At the isotropic Eliashberg theory in r²SCAN level, Sc$_4$NS$_3$ in Cmmm (spin-orbit: if heavy) shows an isotropic Eliashberg T$_c$ (r2SCAN, SOC-corrected where applicable) of 0.2 K.
According to DFT-r2SCAN, LuSbO$_4$ in P2$_1$/c has a formation energy of -2.6 eV per atom.